First-principles data

- rhombohedral Mo₃Se₄(10-11) surface (R-3): RPBE specific surface energy 0.15 J/m2
- orthorhombic RbAg₃Cd₂ (Cmcm): r²SCAN magnetic moment 0.00 Bohr magnetons per atom
- huntite-type YGa3(BO3)4 (R32): NEVPT2 E(⁴T_2) of Cr³⁺ 2.124 eV, Cr(III) ⁴T1(F) vertical excitation energy 3.15 eV
- triclinic Ba₁₅CaTe₈O₄₀ (P1): r2SCANh enthalpy of formation -2.26 eV atom⁻¹
- tetragonal Cu₃Au₂(112) surface (I4/mmm): r²SCAN work function Φ 4.73 eV
- orthorhombic CaTi₂O₅ (Pmmn): r2SCANh cell volume per atom 12.8 Å³ per atom
- Ac(CN2)Cl (P21/m): r2SCAN+rVV10 enthalpy of formation -1.57 eV atom⁻¹
- rhombohedral SrNi₄O₈ (R-3m), element: Ni: PBEsol+U+V (U and V by linear response) PBEsol+U+V max. site moment 1.68 μB
- NiAuSb2 (P-3m1): r²SCAN bulk modulus B 103 GPa
- monoclinic Zr₅N₄ (C2/m): r²SCAN cell volume per atom 13.5 Å³ per atom
- hexagonal Zr₃TlC₂(10-12) surface (P6₃/mmc): r²SCAN specific surface energy 1.99 J/m2
- ilmenite-type LiNbO3 (R-3): r²SCAN self-trapped electron level depth 2.10 eV, energy gain on self-trapping of an excess electron 0.84 eV, E_CBM − E_level for an electron self-trapped on niobium 2.10 eV
- rhombohedral ZnAlPSe (R3m), point defect Li_Zn: the study of a defect in HSE06 (with r2SCAN's lattice and size correction) defect acceptor charge transition level (CTL) relative to E_V from the HSE06 hybrid functional 0.32 eV, deepest defect level from the nearest band edge (HSE06) 0.32 eV
- orthorhombic Cs₂MnS₂ (Ibam): r²SCAN magnetic moment 0.00 Bohr magnetons per atom
- orthorhombic SrMgPd (Pnma): r²SCAN bulk modulus B 45 GPa
- monoclinic VNi₄Ge(100) surface (C2/m): r²SCAN energy of hydrogen adsorption with the regularized-restored SCAN (r²SCAN) functional -0.93 eV, energy of sulfur adsorption with the regularized-restored SCAN (r²SCAN) functional -2.85 eV, hydrogen adsorption energy minus sulfur adsorption energy with the r2SCAN meta-GGA functional 1.92 eV